Computed values

Calculations on triclinic RbSeS₂ (P1) with DFT-PBEsol yield an elastic Debye temperature of 155.0 K. Calculations on orthorhombic Zr₂O (Pnnm) with DFT-HSE06 yield an elastic Debye temperature of 523.1 K. Calculations on orthorhombic Ba₃In₂Ge₂ (Immm) with DFT-PBEsol yield an elastic Debye temperature of 194.5 K. With PET-OMAD-S (machine-learned potential), we obtain for monoclinic Zr₃Sc₅Pb₈ (Cm) an elastic Debye temperature of 181.0 K.